First-principles data

Crystal  Case  Theory  Remark  Result
[Au(C2H7NO)(H2O)]⁺ in aqueous solution  linear, singlet, ligand bound by 1 amine N, protonated at alcohol O; ligand, in any protonation state: ethanolamine  ωB97M-V/SMD//B3LYP-D4 with 12 explicit outer waters  -  Σq_IAO(outer H2O) 0.19 e
Al bearing 3 CH3CH(CH2)CH3 ligands, adsorbed on the mixed Al–Sc-terminated (111) facet of Al3Sc  -  rev-vdW-DF2  -  ΔZPVE on adsorption -0.03 eV; adsorbate net charge from Bader charge analysis -0.33 e; ΔΦ upon adsorption (1 adsorbate per 2.03 nm²) -0.30 eV; ω_max of the adsorbate (harmonic) 3017 1/cm
aqueous oxidation of the Si-H bond of Si(SiH3)(PH2)(OH)-H (a cluster model of silicon with phosphorus) by peracetic acid  etchant conc. 1 M, 3 added explicit waters, alternate to the lowest path located, single-step oxidation mechanism  LC-ωPBE-D3(BJ)/SMD//B3LYP-D4  this method missed its lab check  activation free energy at 25 °C (largest rise from the reactants or any earlier minimum) 150.9 kJ mol⁻¹
w-AlN:(Ca,O) with Ca substituting 4.17% of cations and O substituting 4.17% of anions  unstressed, disorder represented by a single Al46Ca2N46O2 quasirandom cell  HSE06 hybrid DFT  -  ε_⊥^S (static, E ⊥ c) 7.84; ε_zz (static, z ∥ c) at constant strain 9.51
gaseous Ti(SH)2  name: bis(sulfanyl)titanium  B2GP-PLYP-D3(BJ)//ωB97X-D3(BJ)  the singlet is spin-contaminated, so the true gap is probably about twice this  E(singlet) − E(triplet) 0.42 eV
silicon substituted on the zirconium site at the 180° domain wall on (100) in ferroelectric Pca2_1 ZrO2  with the tetragonal pattern reversed and the polar layers in register, charge 0, defect at (0, 0, 0) of the non-polar parent's cell, one defect per 51 Å² of wall  LDA on r2SCAN+rVV10 geometries  not checked against measurements; the defect partly reverses its neighbours; the two domains differ here, though by symmetry they shouldn't  absolute value of the defect energy difference between the two domains 0.026 eV
gas-phase ion-pair formation e⁻ + Ir(C4H6) → Ir⁻ + 1,3-C4H6⁺ + e⁻  ligand: butadiene  PBE0-D3(BJ)//ωB97X-D3(BJ)  not checked against measurements  thermodynamic threshold energy at 0 K 9.53 eV
OH-terminated a-Al2O3 with 3.6 HCl/nm² adsorbed (rearranged structure)  removal of one surface atom as H2O(g), 1.11 nm² slab cell  RPBE//r2SCAN+rVV10  not checked against measurements; a rebuilt layer, which a real surface needn't reach; an upper bound; one patch of a glass that a learned potential made  E_removal (easiest site found, any ligands from the surface) 0.59 eV